LDA predicts that a two-dimensional (2D) nanosheet of Ga2TeSe in P6_3mc, hexagonal (2 layers) has a cleavage energy E_cl of 0.16 J/m^2.